Computed values

| Crystal | Symmetry | Functional | Calculated band gap [eV] |
|---|---|---|---|
| zirconium cobalt germanide ZrCoGe | P63/mmc | HSE | 0.0 |